{"formula": "Ni2Pt6Ga", "sg": "P42/mnm", "xc": "r2SCAN", "site-projected magnetic moment of Ni [Bohr magnetons]": 0.92}
{"formula": "Y4InSnO", "sg": "Cmcm, orthorhombic", "xc": "r2SCAN", "site-projected magnetic moment of In [Bohr magnetons]": -0.04}